First-principles data

gas-phase reaction Al(SiH3)3 → Al(SiH3)2 + SiH3 | a collision-limit estimate on ωB97M(2)//PBE0-D3(BJ) (remark: not checked against measurements) | upper limit of log10 k∞ (k∞ in s⁻¹) at 200 °C: -13.9 | upper limit of log10 k∞ (k∞ in s⁻¹) at 300 °C: -8.5 | upper limit of log10 k∞ (k∞ in s⁻¹) at 400 °C: -4.7